First-principles data

## anatase titanium dioxide in I41/amd, #141, substitutional Ge on the Ti site, charge +1, spin 1/2, about Cs symmetry, nucleus: Ti with 6 O at 1.83 to 2.09 Å, 2.09 Å from the atom with the most spin
DD-PBE0 on HSE06 geometries results
isotropic HFCC of titanium-47: 2.58 MHz
axial component of the ⁴⁷Ti hyperfine tensor, (A∥ − a_iso)/2: -0.18 MHz
⁴⁷Ti quadrupolar coupling constant: 22.0 MHz
local spin population from Voronoi analysis: -0.022 electrons

## β-silicon nitride, complex of substitutional Ti on the Si site and a N vacancy, charge -2, spin 1/2, on the N site with 3 Si at a mean 1.74 Å, about Cs symmetry, nucleus: Ti with 3 N at 2.00 to 2.02 Å, part of the defect and with the most spin
HSE06 hybrid DFT results
remark: transition-metal guests' couplings missed their lab check; much of the isotropic part may be the PAW potential's error; the orbital term is left out, and may be large
isotropic HFCC of titanium-47: 27.8 MHz

## gallium nitride, Ti interstitial defect, charge +1, spin 3/2, about C3v symmetry, nucleus: Ti with 6 N at 2.18 to 2.38 Å and 6 Ga at 2.34 to 2.56 Å, part of the defect and with the most spin
DD-PBE0 on HSE06 geometries results
remark: transition-metal guests' couplings missed their lab check; the ground state is unsure; much of the isotropic part may be the PAW potential's error; the orbital term is left out, and may be large
isotropic HFCC of titanium-47: 22.8 MHz

## monoclinic HfO2 in P21/c, Ti on Hf's site next to a vacancy of O, charge -1, spin 1/2, on the O site with 3 Hf at a mean 2.08 Å, about C1 symmetry, nucleus: Ti with 6 O at 2.04 to 2.41 Å, part of the defect and with the most spin
DD-PBE0 on HSE06 geometries results
remark: transition-metal guests' couplings missed their lab check; much of the isotropic part may be the PAW potential's error; the orbital term is left out, and may be large
isotropic HFCC of titanium-47: 25.1 MHz

## silicon, Ti interstitial defect, charge +2, spin 1, about C3v symmetry, nucleus: Ti with 10 Si at 2.48 to 2.81 Å, part of the defect and with the most spin
DD-PBE0 on HSE06 geometries results
remark: transition-metal guests' couplings missed their lab check; much of the isotropic part may be the PAW potential's error; the orbital term is left out, and may be large
isotropic HFCC of titanium-47: 13.0 MHz

## tetragonal STO, complex of a Sr vacancy and a H interstitial defect, charge 0, spin 1/2, about C1 symmetry, nucleus: Ti with 6 O at 1.84 to 2.10 Å, 2.06 Å from the atom with the most spin
DD-PBE0 on HSE06 geometries results
remark: this charge is never the stable one; some of the distortion may be the host's own
isotropic HFCC of titanium-47: 3.16 MHz
axial component of the ⁴⁷Ti hyperfine tensor, (A∥ − a_iso)/2: -0.20 MHz
⁴⁷Ti quadrupolar coupling constant: -12.1 MHz
local spin population from Voronoi analysis: -0.028 electrons